When the reaction 1/2 O2(g) → O(surface) on Ag(100) surface carrying 9.0 adsorbed oxygen atoms per nm², with no termination before adsorption (1.33 nm² surface cell) is calculated with rev-vdW-DF2//r2SCAN+rVV10 (remark: r2SCAN+rVV10 missed its lab check; a rebuilt layer, which a real surface needn't reach), the mean reaction energy between zero coverage and this coverage is -0.59 eV and the average ΔE of reaction over the coverage range from 6.0 per nm² to the present coverage is -0.46 eV.
We ran RPBE//r2SCAN+rVV10 on the reaction OH(surface) + 1/2 Cl2(g) → Cl(surface) + 1/2 O2(g) + 1/2 H2(g) on reconstructed SrO-terminated tetragonal SrTiO3(001) after hydroxylation, with bridging OH on two Sr and lattice OH, in which 0.8 OH per nm² have been replaced by Cl (1.21 nm² surface cell) (remark: not checked against measurements) and found that its mean reaction energy between zero coverage and this coverage is 0.41 eV.
We ran HSE06//r2SCAN+rVV10 on the reaction 1/2 S2(g) → S(surface) on initially clean Si(100)-p(2×2) with buckled dimers after adsorption of 3.4 S atoms per nm² (1.18 nm² surface cell) (remark: r2SCAN+rVV10 missed its lab check on metals; a rebuilt layer, which a real surface needn't reach) and found that its mean reaction energy between zero coverage and this coverage is -2.30 eV and its average ΔE of reaction over the coverage range from 1.7 per nm² to the present coverage is -2.15 eV.
We ran rev-vdW-DF2//r2SCAN+rVV10 on the reaction H(surface) + HCl(g) → Cl(surface) + H2(g) on Ge(111), with one H on each top Ge atom, after replacing 7.2 H per nm² by Cl (1.25 nm² cell) (remark: r2SCAN+rVV10 missed its lab check on metals) and found that its mean reaction energy between zero coverage and this coverage is -0.65 eV and its average ΔE of reaction over the coverage range from 4.8 per nm² to the present coverage is -0.55 eV.
We ran HSE06//r2SCAN+rVV10 on the reaction HCl(g) → HCl(surface, split or whole) on restructured α-cristobalite-phase SiO2(101) with NH2 present, after adsorbing 2.5 HCl per square nanometre (1.63 nm² surface cell) (remark: not checked against measurements; the surface is metastable, as it has a lower form) and found that its mean reaction energy between zero coverage and this coverage is -0.84 eV and its average ΔE of reaction over the coverage range from 1.2 per nm² to the present coverage is -0.96 eV.
We ran r2SCAN+rVV10 on the reaction HBr(g) → HBr(surface, split or whole) on restructured clean m-ZrO2(001) after adsorption of 8.4 HBr molecules per nm² (1.07 nm² surface cell) (remark: not checked against measurements; a rebuilt layer, which a real surface needn't reach) and found that its mean reaction energy between zero coverage and this coverage is -1.46 eV and its average ΔE of reaction over the coverage range from 5.6 per nm² to the present coverage is -0.91 eV.
We ran rev-vdW-DF2//r2SCAN+rVV10 on the reaction F(g) → F(surface) on initially bare 4H-SiC(11-20) after adsorption of 22.4 F per nm² (1.07 nm² surface cell) (remark: r2SCAN+rVV10 missed its lab check on metals; a rebuilt layer, which a real surface needn't reach) and found that its mean reaction energy between zero coverage and this coverage is -5.16 eV.